First-principles data

| Formula | Space group | Case | Method | Remark | Result |
|---|---|---|---|---|---|
| wurtzite Al0.67Sc0.33N with Ti on 8.33% of the cation sites and C on 8.33% of the anion sites | - | stress-free, one quasi-random Al28Sc16Ti4C4N44 cell, uniform polarization reversal through the layered hexagonal structure | r2SCAN | the same calculation in r2SCAN+rVV10 missed its lab check; real films switch at far lower fields | intrinsic Ec from the steepest slope of the path (forward) 10.7 MV/cm; backward-switching intrinsic Ec, from the steepest gradient of the energy–polarization path 7.9 MV/cm |
| β-gallia | - | Ag substitutional on Ga, charge +1, spin 1/2, on the Ga site with 6 O at a mean 2.00 Å, about C1 symmetry, nucleus: Ga with 4 O at 1.83 to 1.85 Å, 1.85 Å from the atom with the most spin | DD-PBE0 on HSE06 geometries | the isotropic part lacks core polarization | ⁶⁹Ga isotropic hyperfine coupling -37.1 MHz; dipolar hyperfine coupling T(⁶⁹Ga) (A∥ = A_iso + 2T) 2.61 MHz |
| single Nb adatom on bare W-terminated WC(0001) | - | no chemical reaction with the support | r²SCAN+rVV10 | this method missed its lab check | atomic binding energy to the surface, referenced to the atom in vacuum (positive if bound) 5.79 eV |
| self-trapped holes (a peroxide at charge +2) in amorphous Ga-Zn oxide (Ga:Zn = 1:5) | - | spread over atoms within a few Å of an O site at the VBM, d(O–Zn) originally 1.90, 1.98, 1.98, 2.01 Å, EF at the CBM, perfect film as reference | r2SCAN | a learned potential made the glass; not checked against measurements, and a related check on crystals missed; a single hole may be bound too weakly; one site in one model; includes a lasting rearrangement of the glass; the holes would rather be in the valence band | E^f (q = +1) 1.49 eV |
| InN (space group P6_3mc) doped with 8.9×10²⁰ cm⁻³ of Sn replacing 2.78% of the In atoms | - | neutral dopants in a periodic supercell, lattice constants fixed at the undoped r2SCAN values, 3m site symmetry | r2SCAN | not checked against measurements | average bond length around Sn 2.093 angstrom; minimum nearest-neighbour distance of Sn 2.092 angstrom; longest Sn nearest-neighbor bond length 2.096 angstrom; off-site displacement of the tin atom 0.00 angstrom; average first-shell distance around the replaced atom in the undoped lattice 2.163 angstrom |
| ditantalum nitride (Ta2N) | P-31m, No. 162 | vacancy-assisted Mg migration, Ta-substitutional, in a pair with V_Ta, rich limits at Δμi = 0 or zero vacancy formation energy, whichever is reached first, without other compounds | r2SCAN | this method missed its lab check; diffusion in real samples may be far faster | activation energy of diffusion with equilibrium vacancies, Ta-rich 6.36 eV; activation energy of diffusion with equilibrium vacancies, N-rich 4.81 eV |
| copper (Cu) | Fm-3m, No. 225 | substitutional Mn-S pair (both on Cu sites), 108-site supercell, pair separation 4.43 Å, lattice-site separation 4.37 Å, 2 common host neighbors | r2SCAN | - | change in relaxation volume upon pair formation -0.2 Å3; greatest distance moved by a host atom 0.05 angstrom; Mn Bader charge 0.72 e; minimum Mn-Cu distance 2.55 angstrom; displacement of Mn from the ideal lattice site 0.01 angstrom; S Bader charge -0.75 e |
| β-Si3N4(0001) (NH2: 6.0 nm⁻², NH: 6.0 nm⁻²) | - | band of the rock of CH3 bonded to C (the 2nd highest in wavenumber of 4 such; 4 modes per cell) at the reacting site after the step N-H* + Mo(NtBu)2(NMe2)2 → N-Mo(NtBu)2(NMe2)* + HNMe2, A_cell = 1.5 nm² | r²SCAN+rVV10 | such values missed their lab check in r2SCAN+rVV10; the product may have lower forms | position of the band's lowest-lying mode in the harmonic approximation 1038 1/cm; harmonic frequency ω of the band's highest-frequency mode 1045 1/cm |
| AlP (F-43m) with Cd on 6.25% of the Al sites (1.5×10²¹ cm⁻³) | - | periodic array of neutral dopants, at the undoped r2SCAN lattice, no spin-orbit coupling | HSE06 on r²SCAN geometries | not checked against measurements | scattering potential of the dopant for valence band holes (product of cell volume and r.m.s. matrix element, wave vector change 0.81 Å⁻¹, 0.16 eV from the band edge) 120 eV Å³ |
| amorphous In-Zn oxide (In:Zn = 1:3) | - | O atom (bonded to 1 In and 3 Zn; 2.70 Å from the defect) at an O vacancy (charge +2; the missing O was bonded to 2 In and 2 Zn; nearest metals Zn at 2.3 Å, Zn at 2.4 Å, In at 2.5 Å, In at 2.6 Å and Zn at 2.9 Å) | LAK on r²SCAN geometries | such values missed their lab check; a learned potential made the glass | C_Q(¹⁷O) 1.81 MHz |
| InGaZnO4 (amorphous, quench rate = 3 K/ps) | - | O atom (bonded to 1 In, 1 Ga and 1 Zn; 2.60 Å from the defect) at an O vacancy with one H 3.7 Å away (charge -1; as H on metal; the missing O was bonded to 1 In, 1 Ga and 2 Zn; the metals nearest to the vacant site are Ga at 1.2 Å, Ga at 1.7 Å, Ga at 2.8 Å, Zn at 3.0 Å and In at 3.3 Å) | r2SCAN | such values missed their lab check; a learned potential made the glass; it may ionize in a larger cell; metals trap two of the electrons, and in HSE06 such forms are almost never as stable as charge +1; the sign means little, as η is near 1 | C_Q(¹⁷O) 4.53 MHz; quadrupole asymmetry parameter η 0.99 |
| hydroxylated monoclinic ZrO2(-111), with 4.5 bridging OH per nm² | - | surface Zr atom (bonded to 6 O, and to Cl of the adsorbate; 1.5 Å below the adsorbate-free surface's top heavy atom; one of 2 alike) beside intact adsorbed TiCl4, coverage 0.75 per nm² | r²SCAN+rVV10 | a bond of the surface opens | minimum Zr–O bond length 2.03 angstrom; longest Zr–O bond length 2.29 angstrom; d(Zr–Cl_ads) 2.90 angstrom |
| silicon-I | - | Zn–Sb defect pair (Zn_Si–Sb_Si), μ_tot(q = 0) = 1 μB, μ_tot(q = -1) = 0 μB | DD-r²SCAN + one-dimensional multiphonon theory with HSE06 coupling | the carrier changes its orbital on the way; from an extrapolated curve; other routes probably dominate; such values missed their lab check badly, and real capture can be far faster | σp (direct multiphonon, 300 K, q = -1) 1.1e-14 cm² |
| 4H-silicon carbide | - | Cd substitutional on Si, 4H polytype, charge +1, spin 3/2, on the hexagonal site of Si, about C3v symmetry, nucleus: Si with 4 C at 1.86 to 1.88 Å, 1.86 Å from the atom with the most spin, mean of 3 alike, the lower in isotropic coupling's size of 2 such | r²SCAN on HSE06 geometries | - | Voronoi spin population of the atom 0.004 electrons |
| reaction Ni(Me-amd)* → Ni* + Me-amd* on Si-terminated NiSi2(111) precovered with 5.2 Cl per nm² | - | 1.15 nm² cell, Me-amd: N,N'-dimethylacetamidinate | r²SCAN+rVV10//rev-vdW-DF2 | the same calculation in rev-vdW-DF2 missed its lab check on clean surfaces' barriers; the clean surface was searched harder than the layer | change in apparent activation energy relative to the clean surface, both measured from the gas phase 0.29 eV |
| the third transition state in the aqueous cleavage of the Si-O bond of Si(OSiH3)(OH)F-OSiH3 (a cluster model of SiO2) by HF with H3PO4 | - | 3 further explicit waters, etchant at 1 mol/L, its parts already together, associative path; at this point: Si-O breaks | ωB97M-V/SMD//B3LYP-D4 | - | Si(central)–O(leaving) Wiberg index 0.22; intrinsic atomic orbital partial charge on the central silicon atom 2.01 e; IAO charge q(O) of the leaving atom -0.86 e |